Ti7Zr3Si6 (No. 189) by r²SCAN → magnetic moment 0.0 μB/atom
Cu2BeSiTe3Se (P1) by r²SCAN → volume 24 Å³/atom
In15AuO24 (No. 5) by HSE06 → magnetic moment 0.0 μB/atom
Sc12AlSe16 (I-43m), face: (1 0 0) by r2SCAN, with faces that a learned potential relaxed and DFT didn't → formation energy of a 5 nm particle, from slabs that a learned potential relaxed and DFT didn't -1.733 eV per atom
Sn5Ni2 (No. 87), (110) surface by the study of adsorption in HSE06 (starting from r2SCAN's structures) → adsorption energy of H by HSE06 0.12 eV
V9Te8 (No. 1) by r2SCAN+rVV10 → largest atomic moment 2.15 μB, magnetisation 0.00 T
TaHf2Te2 (No. 139), (001) surface by r2SCAN+rVV10 → work function 3.9 eV
Re5WSc3 (No. 166), (01-18) surface by GGA-PBEsol → surface energy 2.9 J/m2
PdPtCu (P3m1) by r²SCAN → shear modulus 68 GPa, Young's modulus 184 GPa
CuNiGeAs (No. 166) by r2SCAN+rVV10 → density 7.47 g/cm³, energy above competing phases 218 meV/atom, cohesive energy 4.01 eV/atom, states at Fermi level 0.30 per eV per atom
BiNdO3 (No. 129) by r2SCAN+U → volume 17 Å³/atom
Al13Ti4Zr3 (No. 123) by r²SCAN → shear modulus 78 GPa, Young's modulus 190 GPa
As7P (R3m) by r2SCAN+D4 → bulk modulus 38 GPa
AgLuBaTe3 (No. 63) by r2SCAN+rVV10 → volume 31 Å³/atom
WNa5SbSe8 (No. 30) by HSE06 → calculated least direct gap 1.92 eV
Ca2CoMnSi2O10 (P-1) by r²SCAN → largest atomic moment 2.37 μB, magnetisation 0.00 T, lead of parallel spins over the best other order -63 meV per magnetic atom
NiZr2Si4SbTe (No. 107) by r²SCAN → bulk modulus 106 GPa
Ba2P2Se6 (P21/c) by HSE06 → calculated band gap 3.2 eV
Na2Sn3ON2 (Cm) by HSE06 → calculated band gap 1.6 eV
Hf6LaCa2N9 (No. 162) by r²SCAN → density 10.21 g/cm³, cohesive energy 6.79 eV/atom, states at Fermi level 0.221 per eV per atom
Zn2MgN2 (No. 164) by GGA-PBEsol → volume 11 Å³/atom
Ni2O3 (R-3) by r²SCAN → magnetic moment 0.0 μB/atom
ZrCuSiAs-type ZnLaAsO by r²SCAN → bulk modulus 75 GPa
Pt2Ge (No. 139), (116) surface by r²SCAN → work function 5.0 eV